At the r²SCAN level, C_O with added H near the a-SiO2/a-InGaZnO4 interface (6.7 Å deep in a-InGaZnO4, measured from interface 2) (remark: one site in one model; shallow levels aren't counted; the passivant doesn't stay bonded at the defect; a nearby site is lower; a lower state of another sort isn't counted; includes a wider rearrangement of the stack; its depth differs with its charge) shows a most stable charge state over the full E_F range of the a-InGaZnO4 bandgap of 7 e.
According to TASK, C_O defect near the interface between amorphous Al2O3 and the amorphous InGaZnO4 beneath it (6.3 Å deep in a-InGaZnO4, measured from interface 2) (remark: one site in one model; shallow levels aren't counted; the defect moves or rebonds away from this site; its depth differs with its charge) has a most stable charge state over the full E_F range of the a-InGaZnO4 bandgap of 6 e.